| Formula | Symmetry | Functional | Result |
|---|---|---|---|
| Zr2NiRuBi2 | I-42d | r2SCAN | strongest Raman line 207 cm-1; strongest Raman line percent of area 29; strongest Raman line efficiency 5800 ×10⁻⁹ per cm per sr; total Raman efficiency 20000 ×10⁻⁹ per cm per sr; mean electronic permittivity 19.60 |
| BaGe$_7$P$_{12}$ | R$\bar{3}$ | r2SCAN | strongest Raman line 243 cm-1; strongest Raman line percent of area 31; strongest Raman line efficiency 8500 ×10⁻⁹ per cm per sr; total Raman efficiency 28000 ×10⁻⁹ per cm per sr; mean electronic permittivity 11.35 |
| CaTa2O6 | Pnma | r2SCAN | strongest Raman line 680 cm-1; strongest Raman line percent of area 26; strongest Raman line efficiency 290 ×10⁻⁹ per cm per sr; total Raman efficiency 1100 ×10⁻⁹ per cm per sr; mean electronic permittivity 4.55 |
| AlAs$_3$O$_9$ | Cc | r2SCAN | strongest Raman line 376 cm-1; strongest Raman line percent of area 16; strongest Raman line efficiency 100 ×10⁻⁹ per cm per sr; total Raman efficiency 640 ×10⁻⁹ per cm per sr; mean electronic permittivity 2.97 |
| Sr3SnSe4 | Pmm2 | r2SCAN+rVV10 and r2SCAN | strongest Raman line 64 cm-1; strongest Raman line percent of area 51; strongest Raman line efficiency 49000 ×10⁻⁹ per cm per sr; total Raman efficiency 96000 ×10⁻⁹ per cm per sr; mean electronic permittivity 7.51 |
| RbAg$_3$Cd(CN)$_6$ | P312 | r2SCAN | strongest Raman line 2225 cm-1; strongest Raman line percent of area 47; strongest Raman line efficiency 210 ×10⁻⁹ per cm per sr; total Raman efficiency 440 ×10⁻⁹ per cm per sr; mean electronic permittivity 2.80 |
| LaZn$_5$ | P6/mmm | r2SCAN | strongest Raman line 136 cm-1 |
| alpha-GeSe | Pnma | r2SCAN+rVV10 and r2SCAN | strongest Raman line 180 cm-1; strongest Raman line percent of area 40; strongest Raman line efficiency 31000 ×10⁻⁹ per cm per sr; total Raman efficiency 77000 ×10⁻⁹ per cm per sr; mean electronic permittivity 12.69 |
| ordered W$_{0.5}$Mo$_{0.5}$S$_2$ | P$\bar{6}$m2 | r2SCAN+rVV10 and r2SCAN | strongest Raman line 424 cm-1; strongest Raman line percent of area 31; strongest Raman line efficiency 1200 ×10⁻⁹ per cm per sr; total Raman efficiency 4000 ×10⁻⁹ per cm per sr; mean electronic permittivity 11.21 |
| chalcopyrite ZnSiN$_2$ | - | r2SCAN | strongest Raman line 659 cm-1; strongest Raman line percent of area 31; strongest Raman line efficiency 5.8 ×10⁻⁹ per cm per sr; total Raman efficiency 18 ×10⁻⁹ per cm per sr; mean electronic permittivity 4.85 |
| CrVO4-type InPO$_4$ | - | r2SCAN | strongest Raman line 242 cm-1; strongest Raman line percent of area 29; strongest Raman line efficiency 51 ×10⁻⁹ per cm per sr; total Raman efficiency 180 ×10⁻⁹ per cm per sr; mean electronic permittivity 3.04 |
| InSbS | C2/m | r2SCAN+rVV10 and r2SCAN | strongest Raman line 188 cm-1; strongest Raman line percent of area 33; strongest Raman line efficiency 5800 ×10⁻⁹ per cm per sr; total Raman efficiency 18000 ×10⁻⁹ per cm per sr; mean electronic permittivity 8.23 |
| stillwellite-type BaBPO$_5$ | - | r2SCAN | strongest Raman line 1100 cm-1; strongest Raman line percent of area 15; strongest Raman line efficiency 18 ×10⁻⁹ per cm per sr; total Raman efficiency 120 ×10⁻⁹ per cm per sr; mean electronic permittivity 2.76 |
| LaI | P6$_3$/mmc | r2SCAN+rVV10 | strongest Raman line 79 cm-1 |
| Cs$_3$SbO$_3$ | P2$_1$3 | r2SCAN+rVV10 and r2SCAN | strongest Raman line 591 cm-1; strongest Raman line percent of area 34; strongest Raman line efficiency 130 ×10⁻⁹ per cm per sr; total Raman efficiency 380 ×10⁻⁹ per cm per sr; mean electronic permittivity 3.27 |
| NdNbO$_4$ | C2/c | r2SCAN | strongest Raman line 810 cm-1; strongest Raman line percent of area 25; strongest Raman line efficiency 320 ×10⁻⁹ per cm per sr; total Raman efficiency 1300 ×10⁻⁹ per cm per sr; mean electronic permittivity 4.40 |
| ordered Ba$_{0.5}$Ca$_{0.5}$O$_2$ | P$\bar{1}$ | r2SCAN | strongest Raman line 930 cm-1; strongest Raman line percent of area 47; strongest Raman line efficiency 260 ×10⁻⁹ per cm per sr; total Raman efficiency 550 ×10⁻⁹ per cm per sr; mean electronic permittivity 3.33 |
| HfS$_3$ | P2$_1$/m | r2SCAN+rVV10 and r2SCAN | strongest Raman line 531 cm-1; strongest Raman line percent of area 61; strongest Raman line efficiency 5400 ×10⁻⁹ per cm per sr; total Raman efficiency 8800 ×10⁻⁹ per cm per sr; mean electronic permittivity 6.80 |
| MgPdF$_6$ | R$\bar{3}$ | r2SCAN | strongest Raman line 607 cm-1; strongest Raman line percent of area 43; strongest Raman line efficiency 470 ×10⁻⁹ per cm per sr; total Raman efficiency 1100 ×10⁻⁹ per cm per sr; mean electronic permittivity 2.80 |
| SrGa2B2O7 | Cmcm | r2SCAN | strongest Raman line 466 cm-1; strongest Raman line percent of area 44; strongest Raman line efficiency 76 ×10⁻⁹ per cm per sr; total Raman efficiency 170 ×10⁻⁹ per cm per sr; mean electronic permittivity 3.00 |
| Ca$_4$Al$_6$CrO$_{16}$ | I$\bar{4}$ | r2SCAN | strongest Raman line 923 cm-1; strongest Raman line percent of area 40; strongest Raman line efficiency 78 ×10⁻⁹ per cm per sr; total Raman efficiency 190 ×10⁻⁹ per cm per sr; mean electronic permittivity 2.66 |
| Ca$_2$Ga$_2$GeO$_7$ | P2$_1$ | r2SCAN | strongest Raman line 585 cm-1; strongest Raman line percent of area 15; strongest Raman line efficiency 40 ×10⁻⁹ per cm per sr; total Raman efficiency 260 ×10⁻⁹ per cm per sr; mean electronic permittivity 3.15 |
| CaSc$_2$ZrO$_6$ | R3 | r2SCAN | strongest Raman line 527 cm-1; strongest Raman line percent of area 22; strongest Raman line efficiency 100 ×10⁻⁹ per cm per sr; total Raman efficiency 470 ×10⁻⁹ per cm per sr; mean electronic permittivity 4.17 |
| BaAg$_2$SiSe$_3$S | Cm | r2SCAN+rVV10 and r2SCAN | strongest Raman line 271 cm-1; strongest Raman line percent of area 51; strongest Raman line efficiency 1200 ×10⁻⁹ per cm per sr; total Raman efficiency 2300 ×10⁻⁹ per cm per sr; mean electronic permittivity 6.41 |